bixbyite In2O3, missing In atom next to N incorporated on the O sublattice, charge +2, C1 symmetry, local vibrational mode: the 2nd highest of 3 found about its light atoms, an asymmetric O-N-O stretch | r2SCAN meta-GGA (remark: its lab check passed, but had no case like this; the defect has a further local mode, which wasn't calculated) | harmonic frequency 1200 cm^-1 | harmonic LVM frequency (defect nitrogen as ¹⁵N instead of ¹⁴N) 1174 cm^-1 | harmonic LVM frequency with one ¹⁶O located 1.27 Å from the defect N replaced by ¹⁸O 1181 cm^-1
HfO2 [Pca21, orthorhombic], H at an interstitial site next to N incorporated on the O sublattice, charge 0, at a 3-fold site of O, C1 symmetry, local vibrational mode: the 2nd highest of 3, a bend or wag of H across its bond to N | r2SCAN meta-GGA | harmonic frequency 945 cm^-1 | harmonic LVM frequency (defect nitrogen as ¹⁵N instead of ¹⁴N) 942 cm^-1